{"formula": "aqueous [BaBr(H2O)7]⁺", "case": "distorted dodecahedral, singlet", "xc": "ωB97M-V/SMD//B3LYP-D4 with no outer waters", "IAO charge on Ba [e]": 1.82, "IAO charge on the Br ligand [e]": -0.84, "mean IAO fragment charge per aquo ligand [e]": 0.00, "IAO charge on the most positive H [e]": 0.425}
{"formula": "SiCl4 adsorbed on Si-terminated C54-TiSi2(111) precovered with 1.7 C6H6 per nm²", "case": "1.82 nm² cell", "xc": "RPBE//rev-vdW-DF2", "remark": "the same calculation in rev-vdW-DF2 missed its lab check on clean surfaces", "adsorption energy E_ads (negative = bound) [eV]": 0.16}
{"formula": "hydroxylated rutile-phase SnO2(110) with 4.7 and 4.7 nm⁻² of terminal and bridging OH respectively, after substituting Br for 2.3 nm⁻² of OH", "case": "reaction OH(surface) + HBr(g) → Br(surface) + H2O(g), 1.29 nm^2 surface supercell", "xc": "RPBE//r2SCAN+rVV10", "remark": "not checked against measurements; sensitive to the slab's thickness", "cumulative average reaction energy up to this coverage, starting from zero [eV]": -0.31, "average reaction energy from 0.8 per nm² to this coverage [eV]": -0.29}
{"formula": "MgO", "case": "B-Sc pair (B(Mg)–Sc(Mg)), defect charge -1, Cs point symmetry", "xc": "PBEsol at r2SCAN's lattice", "B-O bond distance at the defect site [angstrom]": 1.390}
{"formula": "amorphous In-Zn oxide (In:Zn = 1:2)", "case": "H atom (of a hydroxyl; nearest O at 0.966 and 2.50 Å; its O has Zn at 2.05 Å (which has 5 O), In at 2.17 Å (6 O), Zn at 2.38 Å (5 O)) at interstitial H (charge -1; as a hydroxyl; nearest metals Zn at 2.5 Å, In at 2.8 Å, Zn at 2.9 Å, Zn at 3.1 Å and In at 3.1 Å)", "xc": "DFT-r2SCAN", "remark": "such values missed their lab check, which had only other elements; a learned potential made the glass; it may ionize in a larger cell; metals trap two of the electrons, and in HSE06 such forms are almost never as stable as charge +1", "²H quadrupolar coupling constant (C_Q) [MHz]": 0.302, "asymmetry η_Q of the quadrupole coupling tensor": 0.02}
{"formula": "one Si atom on free-standing pristine graphene", "xc": "RPBE-D3(0) on r2SCAN+rVV10 geometries", "remark": "r2SCAN+rVV10 missed the one such barrier measured; bonds of the sheet break open; the atom probably desorbs more easily than it passes; assumes that the spin changes freely; partly strain, at r2SCAN+rVV10's lattice constant", "through-sheet diffusion barrier measured from the landing position [eV]": 6.04}
{"formula": "aqueous [Fe(C6H4O2)(OH)(H2O)2]⁻", "case": "distorted trigonal bipyramidal, quintet, ligand bound by 2 phenolic O; ligand, in any protonation state: catecholate", "xc": "B3LYP-D4/C-PCM with no outer waters", "highest harmonic vibrational frequency [cm^-1]": 3838}
{"formula": "the reaction 2 Ni(dmap)2(g) + 7 Al(CH3CH(CH2)CH3)3(g) → Ni2Al3(s) + 4 Al(CH3CH(CH2)CH3)2(dmap)(g) + 13 CH3C(CH2)CH3(g) + 13/2 H2(g)", "case": "dmap: 1-dimethylamino-2-propoxide", "xc": "ωB97M(2) with measured sublimation enthalpies and rev-vdW-DF2's formation energy of the solid", "remark": "the same calculation in ωB97M-V missed its lab check", "reaction enthalpy at 298 K [eV]": -1.23}